Computed values

* 2H-WSe2 (P63/mmc): DD-RSH-CAM calculated band gap 1.49 eV [measured: band gap 1.2 eV (n-type)]
* Al1 Ba3 O6 Sc1 (I4mm): PBEsol calculated band gap 1.93 eV
* Al1 Ga1 In2 N4 (P4/mmm): r2SCAN calculated band gap 0.00 eV
* Ca4 Sn1 Te5 (I4/mmm), at 6 GPa: r2SCAN calculated band gap 0.56 eV
* indium niobate (C2/c), on the lattice of BiNbO4: HSE06 calculated band gap 3.76 eV
* C20H14N2 (P-1), at 2 GPa: HSE06+D3 calculated band gap 2.72 eV
* As1 B8 P6 Sb1 (Amm2), -3.6% uniaxial strain along [001], other dimensions held: GFN1-xTB (tight binding) calculated band gap 1.27 eV
* Ga5 In2 P1 Sb6 (R3m), at 1.5 GPa: PBEsol+D3 calculated band gap 0.00 eV
* As2 Sc3 Se1 (P$\bar{3}$m1), on the lattice of Sc3As2S: HSE12s calculated band gap 0.00 eV
* C$_{26}$H$_{18}$N$_4$Ni (Cmc2$_1$), at 4 GPa: LDA calculated band gap 1.07 eV
* C$_2$H$_9$N$_4$O$_4$As (Cc): HSE06+D3 calculated band gap 6.52 eV
* Li2GeF6 (P321): HISS calculated band gap 10.43 eV
* C3 Hf3 N2 Ta2 (I4/mmm): HSE06 calculated band gap 0.00 eV
* PbRuO3 (Pnma), at 8 GPa: HSE12 calculated band gap 0.00 eV
* La1 O4 Zn3 (Pm$\bar{3}$n): MS1 calculated band gap 0.00 eV
* tungsten(VI) oxide (Pm$\bar{3}$m), +3% shear strain between [110] and [001]: r²SCAN0 calculated band gap 2.63 eV [measured: unstrained WO3 (phase not stated): band gap 2.7 eV (indirect, approximate)]